Formula	Space group	Theory	Result
InCl4	C2/m	r²SCAN+rVV10	electric field gradient Vzz at In 0.77 ×10²¹ V/m²; asymmetry parameter of the electric field gradient at In 0.39; abs(CQ) for In 14.4 MHz; highest In NQR frequency 2.38 MHz
NaTl2InCl6	I4/m	r²SCAN+rVV10	electric field gradient Vzz at In 1.52 ×10²¹ V/m²; asymmetry parameter of the electric field gradient at In 0.00; abs(CQ) for In 28.4 MHz; highest In NQR frequency 4.73 MHz
LiNaGeF6	P312	r2SCAN meta-GGA	electric field gradient Vzz at F 13.1 ×10²¹ V/m²; asymmetry parameter of the electric field gradient at F 0.20
Ru5Hf4Mg	P4/mmm	r2SCAN meta-GGA	electric field gradient Vzz at Mg -0.14 ×10²¹ V/m²; asymmetry parameter of the electric field gradient at Mg 0.00; abs(CQ) for Mg 0.686 MHz; highest Mg NQR frequency 0.206 MHz
PdRhCa2	P4/mmm	r2SCAN meta-GGA	electric field gradient Vzz at Ca 0.80 ×10²¹ V/m²; asymmetry parameter of the electric field gradient at Ca 0.19; abs(CQ) for Ca 0.793 MHz; highest Ca NQR frequency 0.169 MHz; electric field gradient Vzz at Rh -0.90 ×10²¹ V/m²; asymmetry parameter of the electric field gradient at Rh 0.00
ScMgRbTe3	P2_1/m	r²SCAN+rVV10	electric field gradient Vzz at Rb -1.07 ×10²¹ V/m²; asymmetry parameter of the electric field gradient at Rb 0.09; abs(CQ) for Rb 3.44 MHz; highest Rb NQR frequency 1.72 MHz; electric field gradient Vzz at Mg -0.69 ×10²¹ V/m²; asymmetry parameter of the electric field gradient at Mg 0.57
ScTl2SbTe4	P2/m	r²SCAN+rVV10	electric field gradient Vzz at Sc -0.37 ×10²¹ V/m²; asymmetry parameter of the electric field gradient at Sc 0.28; abs(CQ) for Sc 1.94 MHz; highest Sc NQR frequency 0.413 MHz; electric field gradient Vzz at Sb 2.79 ×10²¹ V/m²; asymmetry parameter of the electric field gradient at Sb 0.69
Sn4Ni8MgSr	I422	r2SCAN meta-GGA	electric field gradient Vzz at Sr 10.5 ×10²¹ V/m²; asymmetry parameter of the electric field gradient at Sr 0.00; abs(CQ) for Sr 77.6 MHz; highest Sr NQR frequency 12.9 MHz; electric field gradient Vzz at Mg 2.42 ×10²¹ V/m²; asymmetry parameter of the electric field gradient at Mg 0.00
SnAgLiCl6	P-31c	r2SCAN meta-GGA	electric field gradient Vzz at Li 0.00 ×10²¹ V/m²; electric field gradient Vzz at Ag -1.43 ×10²¹ V/m²; asymmetry parameter of the electric field gradient at Ag 0.00; electric field gradient Vzz at Sn 0.45 ×10²¹ V/m²; asymmetry parameter of the electric field gradient at Sn 0.00; electric field gradient Vzz at Cl 17.5 ×10²¹ V/m²
CuBaCl3	P2_1/c	r²SCAN+rVV10	electric field gradient Vzz at Ba 5.60 ×10²¹ V/m²; asymmetry parameter of the electric field gradient at Ba 0.33; abs(CQ) for Ba 32.0 MHz; highest Ba NQR frequency 16.3 MHz; electric field gradient Vzz at Cu 10.5 ×10²¹ V/m²; asymmetry parameter of the electric field gradient at Cu 0.08
CaYMn2O6	Pmc21	r²SCAN+U	electric field gradient Vzz at Mn -0.39 ×10²¹ V/m²; asymmetry parameter of the electric field gradient at Mn 0.33; abs(CQ) for Mn 3.10 MHz; highest Mn NQR frequency 0.911 MHz
GdBe2B5O11	Pna2_1	r2SCAN meta-GGA	electric field gradient Vzz at Gd -15.8 ×10²¹ V/m²; asymmetry parameter of the electric field gradient at Gd 0.97; abs(CQ) for Gd 484 MHz; highest Gd NQR frequency 278 MHz
In9Rh4Sc11	Cmmm	r2SCAN meta-GGA	electric field gradient Vzz at Rh 13.0 ×10²¹ V/m²; asymmetry parameter of the electric field gradient at Rh 0.68
BiIn	Immm	r²SCAN+rVV10	electric field gradient Vzz at In -5.27 ×10²¹ V/m²; asymmetry parameter of the electric field gradient at In 0.55; abs(CQ) for In 98.3 MHz; highest In NQR frequency 16.0 MHz; electric field gradient Vzz at Bi 29.4 ×10²¹ V/m²; asymmetry parameter of the electric field gradient at Bi 0.84
Bi2Sn2Au3	C2/m	r²SCAN+rVV10	electric field gradient Vzz at Sn 9.96 ×10²¹ V/m²; asymmetry parameter of the electric field gradient at Sn 0.07; electric field gradient Vzz at Bi 14.2 ×10²¹ V/m²; asymmetry parameter of the electric field gradient at Bi 0.46; abs(CQ) for Bi 145 MHz; highest Bi NQR frequency 23.7 MHz
ScLaTe3	Pnma	r²SCAN+rVV10	electric field gradient Vzz at La 2.84 ×10²¹ V/m²; asymmetry parameter of the electric field gradient at La 0.89; abs(CQ) for La 14.2 MHz; highest La NQR frequency 2.78 MHz; electric field gradient Vzz at Sc -1.29 ×10²¹ V/m²; asymmetry parameter of the electric field gradient at Sc 0.38
AlGaCuMg3Y3	P-6	r2SCAN meta-GGA	electric field gradient Vzz at Y -5.00 ×10²¹ V/m²; asymmetry parameter of the electric field gradient at Y 0.87; electric field gradient Vzz at Mg 0.07 ×10²¹ V/m²; asymmetry parameter of the electric field gradient at Mg 0.41; abs(CQ) for Mg 0.358 MHz; highest Mg NQR frequency 0.104 MHz
CuZrSc2O	P4/mmm	r2SCAN meta-GGA	electric field gradient Vzz at Sc 2.20 ×10²¹ V/m²; asymmetry parameter of the electric field gradient at Sc 0.75; abs(CQ) for Sc 11.7 MHz; highest Sc NQR frequency 2.36 MHz; electric field gradient Vzz at Zr -2.23 ×10²¹ V/m²; asymmetry parameter of the electric field gradient at Zr 0.00
Cs2PoOF4	Cmcm	r2SCAN meta-GGA	electric field gradient Vzz at Po -159 ×10²¹ V/m²; asymmetry parameter of the electric field gradient at Po 0.01; electric field gradient Vzz at O 13.1 ×10²¹ V/m²; asymmetry parameter of the electric field gradient at O 0.04; abs(CQ) for O 8.09 MHz; highest O NQR frequency 2.42 MHz
GaRhLa	Pnma	r2SCAN meta-GGA	electric field gradient Vzz at La 4.66 ×10²¹ V/m²; asymmetry parameter of the electric field gradient at La 0.39; abs(CQ) for La 23.2 MHz; highest La NQR frequency 4.90 MHz; electric field gradient Vzz at Rh 8.58 ×10²¹ V/m²; asymmetry parameter of the electric field gradient at Rh 0.05
MgLa2Ge3	Pnma	r2SCAN meta-GGA	electric field gradient Vzz at Mg -0.81 ×10²¹ V/m²; asymmetry parameter of the electric field gradient at Mg 0.99; abs(CQ) for Mg 3.89 MHz; highest Mg NQR frequency 1.03 MHz
Ir2Mg2Si	Immm	r2SCAN meta-GGA	electric field gradient Vzz at Mg -1.45 ×10²¹ V/m²; asymmetry parameter of the electric field gradient at Mg 0.55; abs(CQ) for Mg 7.00 MHz; highest Mg NQR frequency 2.00 MHz; electric field gradient Vzz at Si 8.86 ×10²¹ V/m²; asymmetry parameter of the electric field gradient at Si 0.46
GaCdRb2Sb2	Ibam	r²SCAN+rVV10	electric field gradient Vzz at Rb 0.25 ×10²¹ V/m²; asymmetry parameter of the electric field gradient at Rb 0.40; abs(CQ) for Rb 0.818 MHz; highest Rb NQR frequency 0.420 MHz; electric field gradient Vzz at Cd -1.49 ×10²¹ V/m²; asymmetry parameter of the electric field gradient at Cd 0.63
Bi2TlNaCs2	Ibam	r²SCAN+rVV10	electric field gradient Vzz at Cs -3.60 ×10²¹ V/m²; asymmetry parameter of the electric field gradient at Cs 0.13; abs(CQ) for Cs 0.299 MHz; highest Cs NQR frequency 0.064 MHz; electric field gradient Vzz at Na 0.55 ×10²¹ V/m²; asymmetry parameter of the electric field gradient at Na 0.67